DFT results

RPBE gives Ni_Si at the (101) twin boundary of MnP-type NiSi (one antisite per 1.01 nm² of boundary area) (remark: not checked against measurements; the antisite atom relaxes over 1 Å off that site) an E_seg,min (from a substitutional site in bulk NiSi, negative if bound) of -0.26 eV.